Computed values

Task: estimate the PBEsol result for a neutral silicon vacancy (VSi) (site 3 of 5) in Ge₄Si₇C [R3] (cell size N_atoms = 24) (remark: doubtful).
Answer: net magnetic moment of the simulation cell (spin only) 0.352 μ_B and max. atomic spin moment ms 0.065 μ_B

Q: What does HSE06 give for a cadmium-on-zinc substitution (CdZn) in ZnPdLa₂O₆ [R3̄] (1 in every 4 substituted)?
A: The calculated width of the largest electronic gap close to EF is 2.836 eV and the calculated E_gap (HOMO-LUMO) is 2.836 eV.

Task: estimate the HSE06 result for Co substituting for Ni in Ti3Ni [Imm2] (1 in 9).
Answer: mean density of states in a window of roughly ±0.4 eV centred on EF 0.744 states/eV per atom

Q: What does r2SCAN give for the (100) Bi₂Mn₂Ba surface [I4/mmm] (6.8 Å thin film) (remark: not the ground state; doubtful)?
A: The WF is 3.25 eV.

Q: What does r2SCAN give for Sc₈C₄Sb₂AsP [Imm2]?
A: The V/N is 17.1 Å3/atom.

Task: estimate the rVV10 result for a neutral oxygen vacancy (VO) (site 3 of 4) in CuI₂O₆ [P2₁/m] (cell size N_atoms = 36).
Answer: net magnetic moment of the simulation cell (spin only) 4 μ_B and max. atomic spin moment ms 0.629 μ_B

Q: What does HSE06 give for the (112̄0) GdB₂ surface [P6/mmm] (6.5 Å thin film) (remark: doubtful: it includes the strain energy of another functional's geometry)?
A: The specific surface energy is 1.81 J/m^2.

Task: estimate the r2SCAN+rVV10 result for a carbon-on-sulfur substitution (CS) (site 2 of 3) in HfS₃ [P2₁/m] (1 in every 24 substituted).
Answer: calculated width of the largest electronic gap close to EF 1.018 eV and calculated E_gap (HOMO-LUMO) 1.018 eV
In experiments on undoped HfS3 (ZrSe3 type, P21/m), the optical gap is 1.95 eV (diffuse reflectance spectroscopy).

Q: What does PET-OMat-S+D3(BJ) (machine-learned potential) give for Bi₂Sb₂S₂Te₃Se [Cm]?
A: The K0 is 33 GPa.

Task: estimate the PBEsol result for In₂PdSc [Cmcm].
Answer: K0 100 GPa

Q: What does r2SCAN give for SnRuCa [P4/nmm]?
A: The formation energy per atom is -0.45 eV atom⁻¹.

Task: estimate the r2SCAN result for Ga₄InCd₃Zn₄ [I4mm].
Answer: formation energy per atom 0.08 eV atom⁻¹

Task: estimate the HSE06 result for a zinc-on-aluminum substitution (ZnAl) (site 4 of 5) in Al₅CuTi [R3m] (1 in every 20 substituted).
Answer: mean density of states in a window of roughly ±0.4 eV centred on EF 0.469 states/eV per atom

Task: estimate the HISS result for the (010) surface of K2AgAuS2 [C2/m] (6.3 Å film).
Answer: calculated minimum direct energy gap 3.486 eV

Task: estimate the PBEsol result for In₂GaN₃ [Cc].
Answer: median optical transition energy E_med 4.039 eV

Task: estimate the PBEsol result for the (0001) surface of Pd2AuSn4 [R-3m] (9.2 Å film).
Answer: specific surface energy 0.93 J/m^2

Task: estimate the PET-MAD-S 1.6 (machine-learned potential) result for Hf₃P [Cmcm].
Answer: minimum optical phonon frequency ω_min at the Γ point (imaginary modes negative) 87.23 cm⁻¹

Task: estimate the r2SCAN+D3(BJ)-ATM result for the (010) surface of CaMg5Ag2 [Immm] (13.0 Å film).
Answer: specific surface energy 0.90 J/m^2

Q: What does LDA give for a neutral technetium vacancy (VTc) in TcCsCl₆ [R3̄m] (32-site supercell, all Δμ = 0 relative to the elemental phases) (remark: doubtful: it includes the strain energy of another functional's geometry)?
A: The formation energy E_f is 8.10 eV.

Q: What does AM05 give for Al₃GaP₂As₂ [Amm2]?
A: The formation energy per atom is -0.45 eV atom⁻¹.

Q: What does PBEsol give for MgRb₂ClBr₃ [Immm]?
A: The electron band mass is 0.35 m0.

Q: What does mBEEF give for the (110) SnInSr₂ surface [Fm3̄m] (5.6 Å thin film) (remark: doubtful: it includes the strain energy of another functional's geometry)?
A: The specific surface energy is 0.50 J/m^2.

Q: What does PBEsol give for a neutral indium vacancy (VIn) (site 3 of 3) in Ga₄In₃P₆As [Cm] (28-site supercell, all Δμ = 0 relative to the elemental phases) (remark: doubtful)?
A: The formation energy E_f is 3.97 eV.

Q: What does v2-sregTM give for a manganese-on-cobalt substitution (MnCo) in CoCr₂ [I4/mmm] (1 in every 9 substituted) (remark: doubtful)?
A: The net magnetic moment of the simulation cell (spin only) is 2.387 μ_B.

Task: estimate the SOGGA result for a (001)-cut slab of PdSr₂ (thickness ≈ 10 Å, Ca substituted for the outermost Sr).
Answer: mean density of states in a window of roughly ±0.2 eV centred on EF 0.666 states/eV per atom

Task: estimate the sX-LDA result for a sheet of SnZnSeTe [P63mc] (1 layer).
Answer: calculated band gap 1.67 eV

Q: What does r2SCAN give for a gold-on-gallium substitution (AuGa) in Ga₂S₂Te [I4₁md] (1 in every 12 substituted)?
A: The ΔE_sub is 3.10 eV.

Q: What does HSE06 give for CoNa₃O₂ [P4₂/mnm]?
A: The calculated width of the largest electronic gap close to EF is 2.334 eV, the calculated E_gap (HOMO-LUMO) is 2.334 eV and the max. atomic spin moment ms is 1.869 μ_B.

Q: What does vdW-DF2 give for WV₃TiTa [R3m]?
A: The mean density of states in a window of roughly ±0.4 eV centred on EF is 1.269 states/eV per atom.

Q: What does r2SCAN give for Ga₂In₅As₃Sb₄ [Cm]?
A: The lattice constant a is 7.652 angstrom, the lattice parameter b is 4.414 angstrom and the c-axis length is 25.47 angstrom.

Q: What does BEEF-vdW give for the (010) Al₂Co₃Ti surface [Cmmm] (12.2 Å thin film)?
A: The magnetic moment is 0.04 Bohr magnetons per atom.

Q: What does PBEsol give for a silver-on-rhodium substitution (AgRh) in Ni₂RhHf [P4/mmm] (1 in every 8 substituted)?
A: The mean density of states in a window of roughly ±0.4 eV centred on EF is 0.780 states/eV per atom and the max. atomic spin moment ms is 0.000 μ_B.